Relaxed structures from a DFT study of a free-standing 0.92 nm diameter [10-10] nanowire of Al3Ir (P63/mmc); 32 atoms per repeat

They can include metastable forms, forms that only their symmetry keeps from distorting, and reference structures, such as a clean host or a free molecule. Many lattices were held, and may come from another functional.

A wire (24 Al and 8 Ir atoms), relaxed in PBEsol:
32
Lattice="7.3947 0 0 0 20.1 0 0 -10.05 17.4071" pbc="T F F"
Al 1.491 3.88 5.562
Al 5.197 6.15 5.559
Al 5.049 1.805 5.942
Al 1.358 8.231 5.954
Ir 6.433 3.962 6.644
Al 3.966 8.284 6.645
Al 0.263 1.749 6.667
Al 3.958 3.993 6.656
Al 0.262 6.042 6.659
Ir 2.737 6.073 6.652
Ir 2.679 1.991 6.893
Ir 6.38 8.046 6.889
Al 1.457 4.115 8.128
Al 5.146 5.926 8.126
Al 4.517 1.151 8.425
Al 0.805 8.905 8.43
Al 6.307 3.246 9.005
Al 2.613 6.829 9.005
Al 2.186 1.81 9.301
Al 5.872 8.232 9.29
Al 3.541 4.127 10.162
Al 7.235 5.934 10.185
Ir 4.703 2.047 10.645
Ir 0.998 3.785 10.587
Ir 4.694 6.273 10.586
Ir 1.007 8.013 10.651
Al 7.078 1.718 11.244
Al 3.381 8.34 11.268
Al 5.84 4.126 11.515
Al 2.151 5.93 11.51
Al 2.586 2.238 11.867
Al 6.271 7.85 11.862

A wire (24 Al and 8 Ir atoms), relaxed in PBEsol:
32
Lattice="7.3947 0 0 0 20.1 0 0 -10.05 17.4071" pbc="T F F"
Al 4.84 1.973 5.621
Al 1.412 3.927 5.643
Al 5.109 6.123 5.643
Al 1.142 8.076 5.621
Al 0.146 1.72 6.673
Ir 6.32 3.922 6.737
Ir 2.623 6.128 6.737
Al 3.843 8.33 6.673
Ir 2.618 2.025 6.841
Al 3.858 4.063 6.839
Al 0.161 5.987 6.839
Ir 6.315 8.025 6.841
Al 4.905 1.597 8.163
Al 1.295 3.825 8.211
Al 4.992 6.225 8.211
Al 1.208 8.453 8.163
Al 2.489 1.597 9.244
Al 6.1 3.825 9.196
Al 2.402 6.225 9.196
Al 6.187 8.453 9.244
Ir 4.777 2.025 10.566
Al 3.537 4.063 10.568
Al 7.234 5.987 10.568
Ir 1.079 8.025 10.566
Al 7.249 1.72 10.734
Ir 1.075 3.922 10.67
Ir 4.772 6.128 10.671
Al 3.552 8.33 10.734
Al 2.555 1.973 11.786
Al 5.983 3.927 11.764
Al 2.286 6.123 11.764
Al 6.252 8.077 11.786

A wire (24 Al and 8 Ir atoms), relaxed in r2SCAN:
32
Lattice="7.3947 0 0 0 20.1 0 0 -10.05 17.4071" pbc="T F F"
Al 5.209 6.154 5.549
Al 1.51 3.886 5.552
Al 5.086 1.785 6.005
Al 1.392 8.259 6
Al 0.292 1.774 6.607
Al 3.964 3.994 6.574
Ir 6.437 3.973 6.645
Al 0.268 6.049 6.568
Ir 2.741 6.071 6.646
Al 3.993 8.269 6.597
Ir 2.699 1.991 6.887
Ir 6.4 8.053 6.879
Al 1.437 4.126 8.11
Al 5.136 5.92 8.105
Al 0.806 8.939 8.445
Al 4.502 1.109 8.451
Al 6.289 3.261 9.011
Al 2.598 6.801 9.008
Al 2.217 1.866 9.281
Al 5.918 8.176 9.271
Al 3.515 4.109 10.282
Al 7.212 5.945 10.31
Ir 0.989 3.794 10.574
Ir 4.689 6.256 10.567
Ir 4.685 2.022 10.658
Ir 0.992 8.031 10.655
Al 7.073 1.734 11.267
Al 3.384 8.322 11.28
Al 5.837 4.097 11.518
Al 2.151 5.954 11.513
Al 6.214 7.94 11.845
Al 2.528 2.141 11.853
